{"compound": "clean (100)-oriented TiN surface", "system": "reaction [C6H5N]H* + Mn(iPr-amd)2 → [C6H5N]Mn(iPr-amd)* + HiPr-amd (Mn(iPr-amd)2 = bis(N,N'-diisopropylacetamidinato)manganese) at a full inhibitor layer of aniline (bound by aniline → C6H6N* + ½ H2; 4.5 per nm²), less one molecule per cell,, cell footprint 1.78 nm²", "method": "r²SCAN+rVV10", "remark": "not checked against measurements; a higher saddle may lie on the way; an unconfirmed saddle", "ΔE‡ relative to the separated reactants [eV]": 1.85, "Ea from the adsorbed state [eV]": 2.77}
{"compound": "bare (111) face of copper", "system": "reaction Ru(PhEt)(Et-chd) → Ru(PhEt)* + Et-chd* (Ru(PhEt)(Et-chd) = (1-ethyl-1,4-cyclohexadiene)(ethylbenzene)ruthenium) at a full inhibitor layer of butanethiol (bound by BuSH → C4H9S* + ½ H2; 6.1 per nm²), 1.48 nm² slab cell, gas phase at 10 Pa", "method": "transition-state theory on rev-vdW-DF2//r²SCAN+rVV10", "remark": "not checked against measurements; a structure isn't fully relaxed; a surface atom is drawn up, over an unknown barrier; from a constrained structure, not a true saddle; its electronic state is in doubt; the final products' energy is unknown; with estimated vibrations", "common logarithm of the net per-site reaction rate in s⁻¹ at 150 °C, competition from other reactions ignored": -49.1, "common logarithm of the net per-site reaction rate in s⁻¹ at 250 °C, competition from other reactions ignored": -39.6, "common logarithm of the net per-site reaction rate in s⁻¹ at 350 °C, competition from other reactions ignored": -33.1}
{"compound": "HfO₂ (amorphous, bare surface)", "system": "reaction Hf(NMe2)4 → Hf(NMe2)3* + NMe2* (Hf(NMe2)4 = tetrakis(dimethylamido)hafnium) at a full inhibitor layer of aniline (bound by aniline → C6H6N* + H*; 1.7 per nm²), less one molecule per cell,, 1.19 nm² slab cell, gas phase at 10 Pa", "method": "transition-state theory on HSE06-D3(BJ)//r²SCAN+rVV10", "remark": "not checked against measurements; from a constrained structure, not a true saddle; one patch of a glass that a learned potential made; the constraint may raise the top; the reference layer relaxed to a lower form; with estimated vibrations", "Arrhenius parameter Ea for the rate constant from the adsorbed state at 250 °C [eV]": 1.06, "log10 of the forward rate constant from the adsorbed state (s⁻¹) at 250 °C": 2.9, "decadic logarithm of the reaction probability per incident molecule at 250 °C": 0.0}
{"compound": "amorphous SiO₂ with 4.1 OH/nm²", "system": "reaction O-H* + Mo(MeCp)(CO)2(NO) → O-Mo(CO)2(NO)* + MeCpH (Mo(MeCp)(CO)2(NO) = dicarbonyl(methylcyclopentadienyl)(nitrosyl)molybdenum) at a full inhibitor layer of acetic acid (bound by AcOH + OH* → C2H3O2* + H2O; 3.4 per nm²), cell footprint 1.45 nm²", "method": "r²SCAN+rVV10", "remark": "not checked against measurements; one patch of a glass that a learned potential made; the slab has a lower form", "ΔE‡ relative to the separated reactants [eV]": 1.69, "Ea from the adsorbed state [eV]": 2.43, "TS energy on the inhibited surface relative to that on the uninhibited surface, each at its best site [eV]": 1.07, "final-state energy with products adsorbed, relative to reactants at infinite separation [eV]": 0.26, "E(separated products) − E(separated reactants) [eV]": 0.95}